Calculated properties

Q: What does r2SCAN give for MgZn2Rh3O8 (R-3m)?
A: The electrons per atom (filled shells, Zn 3d) is 9.9, the band centre from the Fermi level (filled shells, Zn 3d) is -5.77 eV, the electrons per atom (filled shells, Rh 4d) is 7.2, the band centre from the Fermi level (filled shells, Rh 4d) is -2.62 eV, the electrons per atom (filled shells, O 2p) is 5.1 and the band centre from the Fermi level (filled shells, O 2p) is -4.43 eV.

Task: estimate the r²SCAN+rVV10 result for (C6H8N2)(C6Br2F4) (P-1, no. 2).
Answer: electron density of states mass 3.4 m_e, effective density of conduction states at 300 K 1.6e+20 per cm³, distance to the next conduction band 0.80 eV, hole mass 5.1 m_e, hole density of states mass 4.9 m_e and effective density of valence states at 300 K 2.7e+20 per cm³

Q: What does r2SCAN give for Ga8Cu2Ni3 (Cmmm, no. 65)?
A: The mean Bader basin volume (Ni) is 13.1 Å³, the mean Bader basin volume (Cu) is 14.0 Å³ and the mean Bader basin volume (Ga) is 14.9 Å³.

Task: estimate the r²SCAN+rVV10 result for RbCsGeTeS2 (C2/m, no. 12).
Answer: electrons per atom (filled shells, Ge 4p) 2.3, electrons per atom (filled shells, Te 5s) 1.8, band centre from the valence band top (filled shells, Te 5s) -9.74 eV, electrons per atom (filled shells, Te 5p) 4.8, band centre from the valence band top (filled shells, Te 5p) -0.92 eV and electrons per atom (filled shells, S 3p) 4.8

Q: What does r²SCAN+U give for MnSO4 (Cmcm)?
A: The electrons per atom (filled shells, Mn 3d) is 5.1, the band centre from the valence band top (filled shells, Mn 3d) is -2.04 eV, the electrons per atom (filled shells, S 3p) is 1.2, the band centre from the valence band top (filled shells, S 3p) is -7.23 eV, the electrons per atom (filled shells, O 2p) is 5.0 and the band centre from the valence band top (filled shells, O 2p) is -4.01 eV.

Task: estimate the r²SCAN shifted to the HSE06 gap result for UPdSr2O6 (C2/m, no. 12).
Answer: onset of direct absorption at 1 per μm 3.00 eV, computed onset above band gap 0.19 eV, onset of direct absorption at 10 per μm 3.84 eV, direct absorption at 589 nm 0.00 per μm and efficiency of an ideal solar cell 0.5 μm thick by direct absorption 4.2 %

Q: What does r2SCAN give for La2GeB2O8 (Pbcn)?
A: The field gradient Vzz (La) is 17.4 ×10²¹ V/m², the field gradient's asymmetry (La) is 0.52, the quadrupole coupling size (La) is 86.6 MHz, the highest NQR line (La) is 18.0 MHz, the field gradient Vzz (Ge) is -5.33 ×10²¹ V/m² and the field gradient's asymmetry (Ge) is 0.02.

Q: What does r2SCAN give for Fe3RhPd2 (Cmmm)?
A: The mean interband ε2 from 800 to 2500 nm is 21.

Task: estimate the r²SCAN+rVV10 result for TeBr4 (C2/c, no. 15).
Answer: formation energy -0.4 eV per atom
As measured, TeBr4 (C2/c) has a formation enthalpy of -190.4 kJ/mol (298.15 K).

Task: estimate the r²SCAN+rVV10 result for O2Pd2H3F12 (P-1, no. 2).
Answer: electrons per atom (filled shells, F 2p) 5.5 and band centre from the valence band top (filled shells, F 2p) -2.93 eV

Q: What does r2SCAN give for NiNbHfGe2 (C2/m, no. 12)?
A: The states at Fermi level with spin-orbit coupling is 0.46 per eV per atom.

Q: What does r2SCAN give for Cm3Os2O10 (P-1, no. 2)?
A: The electrons per atom (filled shells, Cm 6d) is 1.1, the band centre from the Fermi level (filled shells, Cm 6d) is -4.29 eV, the electrons per atom (filled shells, Cm 5f) is 7.1, the band centre from the Fermi level (filled shells, Cm 5f) is -1.79 eV, the electrons per atom (filled shells, Os 5d) is 5.2 and the band centre from the Fermi level (filled shells, Os 5d) is -5.52 eV.